Task: estimate the r2SCAN ΔSCF result for a Zn atom (neighbours O at 1.84, 1.90 and 1.94 Å; nearest metal Ga at 2.76 Å; 2.76 Å from the defect) at an O vacancy (charge +2; the missing O was bonded to 1 Ga and 2 Zn; nearest metals Zn at 2.6 Å, Zn at 2.8 Å, Zn at 2.9 Å, Ga at 2.9 Å and Ga at 3.5 Å) in glassy InGaZnO₄ (remark: not checked against measurements; a learned potential made the glass; without the cell's charged background, about 0.2 eV higher per unit of positive charge).
Answer: core-level Zn 2p binding-energy shift (relative to its element's mean in the defect-free film) 1.11 eV